With HSE06 on r²SCAN geometries, we obtain for an In atom (bonded to 6 O; 3.39 Å from the defect) at interstitial H (charge -1; as a hydroxyl; nearest metals Zn at 2.3 Å, Zn at 2.5 Å, Zn at 2.6 Å, In at 2.7 Å and Ga at 3.3 Å) in amorphous InGaZnO4 (remark: such values missed their lab check, which had only other elements; a learned potential made the glass; it may ionize in a larger cell; metals trap two of the electrons, and in HSE06 such forms are almost never as stable as charge +1) a quadrupole coupling C_Q of ¹¹⁵In of -112 MHz.
Calculations on an In atom (bonded to 6 O; 3.80 Å from the defect) at interstitial H (charge -1; as a hydroxyl; nearest metals In at 2.4 Å, In at 2.5 Å, In at 2.6 Å, In at 2.9 Å and In at 3.1 Å) in amorphous In-Ga-Zn-O (In:Ga:Zn = 10:1:1) with LAK on r²SCAN geometries (remark: such values missed their lab check, which had only other elements; a learned potential made the glass; it may ionize in a larger cell; metals trap two of the electrons, and in HSE06 such forms are almost never as stable as charge +1) yield a quadrupole coupling C_Q of ¹¹⁵In of -345 MHz.
With LAK on r²SCAN geometries, we obtain for an In atom (with a share of the trapped electrons; neighbours O at 2.06, 2.06 and 2.09 Å; nearest metal In at 3.23 Å; 2.96 Å from the defect) at interstitial H (charge -1; as a hydroxyl; nearest metals In at 2.6 Å, In at 2.6 Å, In at 2.8 Å, In at 2.9 Å and In at 3.0 Å) in amorphous In2O3 (remark: such values missed their lab check, which had only other elements; a learned potential made the glass; it may ionize in a larger cell; metals trap two of the electrons, and in HSE06 such forms are almost never as stable as charge +1; includes a lasting rearrangement of the glass) a quadrupole coupling C_Q of ¹¹⁵In of 230 MHz and a field-gradient asymmetry η of 0.62.
With r²SCAN, we obtain for an In atom (with a share of the trapped electrons; neighbours O at 2.15, 2.17 and 2.18 Å; nearest metal Zn at 2.67 Å; 4.34 Å from the defect) at interstitial H (charge -1; as a hydroxyl; nearest metals In at 2.6 Å, In at 2.7 Å, In at 2.7 Å, Zn at 2.8 Å and Ga at 2.9 Å) in amorphous In-Ga-Zn-O (In:Ga:Zn = 5:1:6) (remark: such values missed their lab check, which had only other elements; a learned potential made the glass; metals trap two of the electrons, and in HSE06 such forms are almost never as stable as charge +1; includes a lasting rearrangement of the glass) a quadrupole coupling C_Q of ¹¹⁵In of 372 MHz and a field-gradient asymmetry η of 0.79.